Simulation summary

Task: estimate the WC result for Li2AgHF2 (P-3m1) (-1.5% biaxial strain in the (0001) plane).
Answer: calculated energy gap 0.00 eV

Task: estimate the SevenNet-0 (machine-learned potential) result for Ag3Ni3Sn2 (P4mm, tetragonal) (remark: without LO-TO splitting).
Answer: top zone-centre optical mode 210 cm-1

Task: estimate the GGA-PBEsol result for PdFe2 (C2/m) (remark: not the ground state).
Answer: avg. NN distance at the Pd site (12 neighbors) 2.650 angstrom

Task: estimate the DFT-LDA result for cubic strontium zirconium oxide (Pm-3m, cubic).
Answer: electron band mass 0.47 m_e

Task: estimate the DFT-LDA result for RbKS3 (Cmc21).
Answer: electron band mass 0.60 m_e

Q: What does r2SCAN meta-GGA give for Cu2MgSiS4 (P-3m1, trigonal) (remark: doubtful: it includes the strain energy of another functional's geometry)?
A: The formation energy is -0.45 eV/atom.

Q: What does PBE+U give for Ba3Cr2TeO9 (P63mc)?
A: The largest atomic spin magnetic moment is 2.870 Bohr magnetons.

Task: estimate the DFT-LDA result for PbWO5 (Pmm2, orthorhombic) (under 8 GPa pressure).
Answer: mean atomic volume 13.7 Å3/atom

Q: What does GGA-PBEsol give for SrHfP2 (R-3m, rhombohedral) (under 0.5 GPa pressure)?
A: The mean atomic volume is 21.7 Å3/atom.

Task: estimate the GGA-PBE result for InCu7O4 (P2/m, monoclinic) (+1.5% equibiaxial strain in (100)).
Answer: strain energy 0.935 meV per atom and average in-plane stress (σxx + σyy)/2 (tensile > 0) 0.773 GPa

Q: What does GGA-PBEsol give for WReSe4 (P-6m2, hexagonal) (under 3 GPa pressure)?
A: The density of states N(E) averaged over approximately EF ± 0.2 eV is 0.501 states/eV per atom.

Task: estimate the r2SCAN meta-GGA result for periclase (magnesium monoxide).
Answer: incompressibility 174 GPa
When it is measured, the bulk modulus is 163 GPa (periclase).

Q: What does PET-OMat-S (machine-learned potential) give for VTiTaC3 (I4mm, tetragonal) (-0.8% equibiaxial strain in (001))?
A: The strain energy is 2.748 meV per atom and the average in-plane stress (σxx + σyy)/2 (tensile > 0) is -5.476 GPa.

Q: What does PET-OMat-S (machine-learned potential) give for Ag5Pb2O6 (P-31m, trigonal) (-1% equibiaxial strain in (11-20))?
A: The strain energy is 1.276 meV per atom and the average in-plane stress (σxx + σyy)/2 (tensile > 0) is -1.308 GPa.

Q: What does DFT-LDA give for tetragonal PbTiO3 (P4mm) (+1.5% biaxial strain in the (001) plane)?
A: The strain energy is 3.681 meV per atom and the average in-plane stress (σxx + σyy)/2 (tensile > 0) is 3.409 GPa.

Task: estimate the GGA-PBEsol result for InBr (Pm-3m).
Answer: incompressibility 28 GPa

Task: estimate the GGA-PBEsol result for 4H-germanium (-1.5% equibiaxial strain in (10-10)).
Answer: strain energy 4.739 meV per atom and average in-plane stress (σxx + σyy)/2 (tensile > 0) -2.264 GPa

Task: estimate the DFT-LDA result for Cd3B2Si3C2 (P-6m2, hexagonal) (remark: doubtful: it includes the strain energy of another functional's geometry).
Answer: formation energy 0.76 eV/atom

Q: What does PBE+D3(BJ) give for Li2VF6 (P-3m1, trigonal)?
A: The a-axis length is 5.700 angstrom, the c is 4.794 angstrom, the ρ is 2.202 g/cm^3 and the mean distance to the closest neighbouring atom is 1.800 angstrom.

Task: estimate the GGA-PBEsol result for HfW2N3 (P-3m1) (on the lattice of HfNb2N3).
Answer: density of states N(E) averaged over approximately EF ± 0.2 eV 0.453 states/eV per atom

Q: What does GGA-PBEsol give for Ta5TiC3Si3 (Cm, monoclinic) ((001) biaxial strain, ε∥ = -2.25%, ε⊥ = 0)?
A: The mean distance to the closest neighbouring atom is 2.207 angstrom, the min. C–1NN distance is 2.057 angstrom and the maximum first-shell C–neighbour separation r_max is 2.344 angstrom.

Task: estimate the PET-OMAD-S (machine-learned potential) result for ordered Ni3Ge0.5Si0.5 (P4/mmm, tetragonal) (-1% equibiaxial strain in (001)).
Answer: strain energy 2.223 meV per atom and average in-plane stress (σxx + σyy)/2 (tensile > 0) -3.448 GPa

Task: estimate the r2SCAN meta-GGA result for K4Pd3CoF12 (P-1, triclinic).
Answer: largest atomic spin magnetic moment 2.660 Bohr magnetons

Task: estimate the r2SCAN+rVV10 result for ordered CdTe0.75S0.25 (Cm, monoclinic).
Answer: formation energy -0.55 eV/atom